{"compound": "Ta₂Rh", "space_group": "I4/mcm, no. 140", "system": "(100) facet, 12.5 Å film", "method": "r2SCAN", "density of states within about 0.2 eV of the Fermi level [states/eV per atom]": 0.897}
{"compound": "ordered CsCu₃STe₀.₅Se₀.₅", "space_group": "Cm, no. 8", "method": "PBEsol", "mean electron mass [m_e]": 0.50}